the gas-phase dissociation SiPh(OMe)2 → SiPh(OMe) + OCH3 was studied in PBE0-D3(BJ)//ωB97X-D3(BJ) (remark: not checked against measurements), where its energy required to break the bond at T = 0 K equals 3.19 eV.

Within B2GP-PLYP-D3(BJ)//ωB97X-D3(BJ), cleavage of the CHF2CF2–CHF2 bond in gas-phase CHF2CF2CHF2 (parent molecule: 1,1,2,2,3,3-hexafluoropropane) (remark: not checked against measurements) is found to have an energy required to break the bond at T = 0 K of 3.83 eV.

cleavage of the Sn(OH)–OH bond in gas-phase Sn(OH)2 was studied in B2GP-PLYP-D3(BJ)//ωB97X-D3(BJ) (remark: not checked against measurements), where its energy required to break the bond at T = 0 K equals 4.10 eV.

Within r2SCAN-D4//ωB97X-D3(BJ), the gas-phase dissociation Zr(MeCp)Me → Zr(MeCp) + CH3 (remark: not checked against measurements; a ground state's spin is unsure) is found to have an energy required to break the bond at T = 0 K of 2.86 eV.

Within ωB97M-V//ωB97X-D3(BJ), the gas-phase dissociation MoO2(Me-amd) → MoO(Me-amd) + O (Me-amd: N,N'-dimethylacetamidinato) (remark: not checked against measurements) is found to have an energy required to break the bond at T = 0 K of 6.74 eV.

the gas-phase dissociation AlMe2 → AlMe + CH3 was studied in CCSD(T)//ωB97X-D3(BJ) (remark: not checked against measurements), where its energy required to break the bond at T = 0 K equals 1.81 eV.

Within r2SCAN-D4//ωB97X-D3(BJ), HOCO → CO2 + H (gas phase) (parent molecule: hydroxyformyl radical) (remark: not checked against measurements) is found to have an energy required to break the bond at T = 0 K of 0.00 eV.

TaOF2 → TaF2 + O (gas phase) was studied in PBE0-D3(BJ)//ωB97X-D3(BJ) (remark: not checked against measurements; a ground state's spin is unsure), where its energy required to break the bond at T = 0 K equals 7.80 eV.

Within PBE0-D3(BJ)//ωB97X-D3(BJ), BrNO → NBr + O (gas phase) (remark: not checked against measurements) is found to have an energy required to break the bond at T = 0 K of 5.39 eV.

the gas-phase dissociation Sn(acac) → Sn + acac (acac: acetylacetonato) was studied in CCSD(T)//ωB97X-D3(BJ) (remark: not checked against measurements; an atom's spin-orbit lowering may be too small), where its energy required to break the bond at T = 0 K equals 3.55 eV.

the gas-phase dissociation GaH3(SMe2) → GaH2(SMe2) + H was studied in ωB97M-V//ωB97X-D3(BJ) (remark: not checked against measurements), where its energy required to break the bond at T = 0 K equals 3.49 eV.

the gas-phase dissociation AlMe2(NH2) → AlMe(NH2) + CH3 was studied in r2SCAN-D4//ωB97X-D3(BJ) (remark: not checked against measurements), where its energy required to break the bond at T = 0 K equals 3.29 eV.

PHF → PF + H (gas phase) was studied in CCSD(T)//ωB97X-D3(BJ) (remark: not checked against measurements), where its energy required to break the bond at T = 0 K equals 3.05 eV.

TeCl4 → TeCl3 + Cl (gas phase) was studied in r2SCAN-D4//ωB97X-D3(BJ) (remark: not checked against measurements), where its energy required to break the bond at T = 0 K equals 2.48 eV.

the gas-phase dissociation AlH2(iBu) → AlH(iBu) + H was studied in PBE0-D3(BJ)//ωB97X-D3(BJ) (remark: not checked against measurements), where its energy required to break the bond at T = 0 K equals 3.36 eV.

Within ωB97M-V//ωB97X-D3(BJ), the gas-phase dissociation WCl5(OH) → WCl4(OH) + Cl (remark: not checked against measurements) is found to have an energy required to break the bond at T = 0 K of 1.89 eV.

Within B2GP-PLYP-D3(BJ)//ωB97X-D3(BJ), the gas-phase dissociation SO2I2 → SOI2 + O (remark: not checked against measurements) is found to have an energy required to break the bond at T = 0 K of 3.90 eV.

Within ωB97M-V//ωB97X-D3(BJ), the gas-phase dissociation La(vinyl)Cl2 → LaCl2 + C2H3 (remark: not checked against measurements) is found to have an energy required to break the bond at T = 0 K of 3.55 eV.

Within CCSD(T)//ωB97X-D3(BJ), the gas-phase atomization of SnS to Sn + S (remark: not checked against measurements; an atom's spin-orbit lowering may be too small) is found to have an energy required to break the bond at T = 0 K of 4.82 eV.

Within r2SCAN-D4//ωB97X-D3(BJ), SiH2BrI → SiH2I + Br (gas phase) (remark: not checked against measurements) is found to have an energy required to break the bond at T = 0 K of 3.78 eV.

cleavage of the In(NH2)2–NH2 bond in gas-phase In(NH2)3 was studied in B2GP-PLYP-D3(BJ)//ωB97X-D3(BJ) (remark: not checked against measurements), where its energy required to break the bond at T = 0 K equals 3.00 eV.

Within r2SCAN-D4//ωB97X-D3(BJ), the gas-phase dissociation nOctSH → CH3CH2CH2CH2CH2CH2CH2CH2 + SH (parent molecule: 1-octanethiol) (remark: not checked against measurements) is found to have an energy required to break the bond at T = 0 K of 2.91 eV.

the gas-phase dissociation HNMe2 → CH2NHMe + H (parent molecule: dimethylamine) was studied in ωB97M-V//ωB97X-D3(BJ) (remark: not checked against measurements), where its energy required to break the bond at T = 0 K equals 3.87 eV.

the gas-phase dissociation TaCl5(NCMe) → TaCl5 + MeCN (NCMe: acetonitrile) was studied in B2GP-PLYP-D3(BJ)//ωB97X-D3(BJ) (remark: not checked against measurements), where its energy required to break the bond at T = 0 K equals 0.94 eV.

Within B2GP-PLYP-D3(BJ)//ωB97X-D3(BJ), the gas-phase dissociation Al(nPr)Cl → Al(nPr) + Cl (remark: not checked against measurements) is found to have an energy required to break the bond at T = 0 K of 3.70 eV.

the gas-phase dissociation BH(NMe3) → B(NMe3) + H was studied in r2SCAN-D4//ωB97X-D3(BJ) (remark: not checked against measurements; a ground state's spin is unsure), where its energy required to break the bond at T = 0 K equals 3.45 eV.

the gas-phase dissociation 4-CF3C6H4NH2 → C7H6F2N (SMILES Nc1ccc([C](F)F)cc1) + F (parent molecule: 4-(trifluoromethyl)aniline) was studied in ωB97M-V//ωB97X-D3(BJ) (remark: not checked against measurements), where its energy required to break the bond at T = 0 K equals 5.15 eV.

the gas-phase dissociation SiMe3(CH2tBu) → SiMe2(CH2tBu) + CH3 was studied in B2GP-PLYP-D3(BJ)//ωB97X-D3(BJ) (remark: not checked against measurements), where its energy required to break the bond at T = 0 K equals 3.78 eV.

Within PBE0-D3(BJ)//ωB97X-D3(BJ), the gas-phase dissociation LaCl2(NEtMe) → LaCl2 + NEtMe (remark: not checked against measurements) is found to have an energy required to break the bond at T = 0 K of 3.65 eV.

Within r2SCAN-D4//ωB97X-D3(BJ), the gas-phase dissociation AlMe2(tBu) → AlMe2 + tBu (remark: not checked against measurements) is found to have an energy required to break the bond at T = 0 K of 2.59 eV.

BCl(OH) → B(OH) + Cl (gas phase) was studied in r2SCAN-D4//ωB97X-D3(BJ) (remark: not checked against measurements), where its energy required to break the bond at T = 0 K equals 3.54 eV.

Within CCSD(T)//ωB97X-D3(BJ), the gas-phase atomization of PS to P + S (remark: not checked against measurements) is found to have an energy required to break the bond at T = 0 K of 4.33 eV.